First-principles data

Crystal; Case; Functional; Remark; Formation energy at the VBM for charge state +1 [eV]; Formation energy at the VBM for charge state -1 [eV]; E_form (EF at midgap) [eV]
hafnon (HfSiO4); Gd_Hf defect, in the growth that favours it most, with chemical potentials relative to the elements of -8.08 eV for Gd and -9.21 eV for Hf; r2SCAN with HSE06 band edges; "the guest's 4f shell is frozen; not checked against measurements"; 2.80; 3.23; -0.39